{"compound": "monoclinic CeSrK2Se4", "space_group": "P2/m", "method": "r²SCAN+rVV10", "largest phonon frequency in the Brillouin zone [cm⁻¹]": 214, "maximum longitudinal phonon frequency at the Gamma point [cm⁻¹]": 214, "mean vibrational frequency [cm⁻¹]": 120, "Debye temperature θ_D from the average phonon frequency [K]": 230, "largest gap in the vibrational density of states (VDOS) [cm⁻¹]": 0, "zero-point vibrational energy (ZPVE) [meV per atom]": 22.3}
{"compound": "K3MnH5", "space_group": "I4/mcm", "method": "r²SCAN", "largest phonon frequency in the Brillouin zone [cm⁻¹]": 1457, "maximum longitudinal phonon frequency at the Gamma point [cm⁻¹]": 1452, "mean vibrational frequency [cm⁻¹]": 451, "Debye temperature θ_D from the average phonon frequency [K]": 865, "largest gap in the vibrational density of states (VDOS) [cm⁻¹]": 641, "zero-point vibrational energy (ZPVE) [meV per atom]": 83.9}
{"compound": "ErAG (Al5Er3O12)", "experimental value": "Debye temperature 630 K", "method": "r²SCAN", "largest phonon frequency in the Brillouin zone [cm⁻¹]": 880, "mean vibrational frequency [cm⁻¹]": 432, "Debye temperature θ_D from the average phonon frequency [K]": 828, "largest gap in the vibrational density of states (VDOS) [cm⁻¹]": 39, "zero-point vibrational energy (ZPVE) [meV per atom]": 80.3, "isochoric specific heat capacity (298 K) [J/g·K]": 0.418}
{"compound": "monoclinic K3GdB6H24", "space_group": "P21/c", "method": "r²SCAN", "largest phonon frequency in the Brillouin zone [cm⁻¹]": 2503, "mean vibrational frequency [cm⁻¹]": 1028, "Debye temperature θ_D from the average phonon frequency [K]": 1972, "largest gap in the vibrational density of states (VDOS) [cm⁻¹]": 949, "zero-point vibrational energy (ZPVE) [meV per atom]": 191.2, "isochoric specific heat capacity (298 K) [J/g·K]": 1.03}
{"compound": "monoclinic Te2O5", "space_group": "P21", "method": "r²SCAN", "largest phonon frequency in the Brillouin zone [cm⁻¹]": 827, "maximum longitudinal phonon frequency at the Gamma point [cm⁻¹]": 827, "mean vibrational frequency [cm⁻¹]": 383, "Debye temperature θ_D from the average phonon frequency [K]": 736, "largest gap in the vibrational density of states (VDOS) [cm⁻¹]": 65, "zero-point vibrational energy (ZPVE) [meV per atom]": 71.3}
{"compound": "tetragonal AlZn2AgS4", "space_group": "I-42m", "method": "r²SCAN", "largest phonon frequency in the Brillouin zone [cm⁻¹]": 483, "maximum longitudinal phonon frequency at the Gamma point [cm⁻¹]": 483, "mean vibrational frequency [cm⁻¹]": 222, "Debye temperature θ_D from the average phonon frequency [K]": 426, "largest gap in the vibrational density of states (VDOS) [cm⁻¹]": 66, "zero-point vibrational energy (ZPVE) [meV per atom]": 41.3}
{"compound": "tetragonal Ag2Y", "space_group": "I4/mmm", "method": "r²SCAN", "largest phonon frequency in the Brillouin zone [cm⁻¹]": 182, "mean vibrational frequency [cm⁻¹]": 107, "Debye temperature θ_D from the average phonon frequency [K]": 205, "largest gap in the vibrational density of states (VDOS) [cm⁻¹]": 0, "zero-point vibrational energy (ZPVE) [meV per atom]": 19.9, "isochoric specific heat capacity (298 K) [J/g·K]": 0.240}
{"compound": "ScNbPd2Sn2", "space_group": "Pmn21", "method": "r²SCAN", "largest phonon frequency in the Brillouin zone [cm⁻¹]": 248, "maximum longitudinal phonon frequency at the Gamma point [cm⁻¹]": 247, "mean vibrational frequency [cm⁻¹]": 161, "Debye temperature θ_D from the average phonon frequency [K]": 310, "largest gap in the vibrational density of states (VDOS) [cm⁻¹]": 0, "zero-point vibrational energy (ZPVE) [meV per atom]": 30.0}
{"compound": "rhombohedral Sc2SiS", "space_group": "R-3m", "method": "r²SCAN", "largest phonon frequency in the Brillouin zone [cm⁻¹]": 391, "mean vibrational frequency [cm⁻¹]": 234, "Debye temperature θ_D from the average phonon frequency [K]": 449, "largest gap in the vibrational density of states (VDOS) [cm⁻¹]": 0, "zero-point vibrational energy (ZPVE) [meV per atom]": 43.5, "isochoric specific heat capacity (298 K) [J/g·K]": 0.594}
{"compound": "FeSbSe", "space_group": "P21/c", "method": "r²SCAN", "largest phonon frequency in the Brillouin zone [cm⁻¹]": 348, "maximum longitudinal phonon frequency at the Gamma point [cm⁻¹]": 348, "mean vibrational frequency [cm⁻¹]": 201, "Debye temperature θ_D from the average phonon frequency [K]": 385, "largest gap in the vibrational density of states (VDOS) [cm⁻¹]": 7, "zero-point vibrational energy (ZPVE) [meV per atom]": 37.3}
{"compound": "monoclinic RuAg2SrF8", "space_group": "P2/m", "method": "r²SCAN", "largest phonon frequency in the Brillouin zone [cm⁻¹]": 623, "maximum longitudinal phonon frequency at the Gamma point [cm⁻¹]": 623, "mean vibrational frequency [cm⁻¹]": 234, "Debye temperature θ_D from the average phonon frequency [K]": 449, "largest gap in the vibrational density of states (VDOS) [cm⁻¹]": 115, "zero-point vibrational energy (ZPVE) [meV per atom]": 43.5}
{"compound": "NdAlGe2O7", "space_group": "P21/c", "method": "r²SCAN", "largest phonon frequency in the Brillouin zone [cm⁻¹]": 935, "maximum longitudinal phonon frequency at the Gamma point [cm⁻¹]": 935, "mean vibrational frequency [cm⁻¹]": 415, "Debye temperature θ_D from the average phonon frequency [K]": 796, "largest gap in the vibrational density of states (VDOS) [cm⁻¹]": 51, "zero-point vibrational energy (ZPVE) [meV per atom]": 77.1}
{"compound": "monoclinic Lu2GeO5", "space_group": "P21/c", "method": "r²SCAN", "largest phonon frequency in the Brillouin zone [cm⁻¹]": 869, "maximum longitudinal phonon frequency at the Gamma point [cm⁻¹]": 858, "mean vibrational frequency [cm⁻¹]": 355, "Debye temperature θ_D from the average phonon frequency [K]": 680, "largest gap in the vibrational density of states (VDOS) [cm⁻¹]": 100, "zero-point vibrational energy (ZPVE) [meV per atom]": 66.0}
{"compound": "CsCl-type CsI", "experimental value": "zone-centre LO phonon 91 cm⁻¹ (CsCl type), Debye temperature 101 K (CsCl type, 298 K, diffraction, X-ray Debye-Waller factors)", "method": "r²SCAN+rVV10", "largest phonon frequency in the Brillouin zone [cm⁻¹]": 92, "maximum longitudinal phonon frequency at the Gamma point [cm⁻¹]": 92, "mean vibrational frequency [cm⁻¹]": 54, "Debye temperature θ_D from the average phonon frequency [K]": 104, "largest gap in the vibrational density of states (VDOS) [cm⁻¹]": 0, "zero-point vibrational energy (ZPVE) [meV per atom]": 10.1}
{"compound": "Cs2Mn3S4", "space_group": "Ibam", "method": "r²SCAN+rVV10", "largest phonon frequency in the Brillouin zone [cm⁻¹]": 340, "maximum longitudinal phonon frequency at the Gamma point [cm⁻¹]": 340, "mean vibrational frequency [cm⁻¹]": 172, "Debye temperature θ_D from the average phonon frequency [K]": 330, "largest gap in the vibrational density of states (VDOS) [cm⁻¹]": 35, "zero-point vibrational energy (ZPVE) [meV per atom]": 32.0}
{"compound": "orthorhombic ReY3O7", "space_group": "C2221", "method": "r²SCAN", "largest phonon frequency in the Brillouin zone [cm⁻¹]": 812, "maximum longitudinal phonon frequency at the Gamma point [cm⁻¹]": 812, "mean vibrational frequency [cm⁻¹]": 337, "Debye temperature θ_D from the average phonon frequency [K]": 647, "largest gap in the vibrational density of states (VDOS) [cm⁻¹]": 33, "zero-point vibrational energy (ZPVE) [meV per atom]": 62.7}